Simulation summary

Within SG4, Au2 Bi2 O2 S1 Se1 [Imma] (remark: doubtful: it includes the strain energy of another functional's geometry) is found to have an AuBiOS–AuBiOSe mixing energy (Cmme endmembers as reference) of 5.712 meV per atom.
Within GGA-PBEsol, Au4Bi4O4Se3S [Imm2] is found to have an AuBiOS–AuBiOSe mixing energy (Cmme endmembers as reference) of 1.992 meV per atom.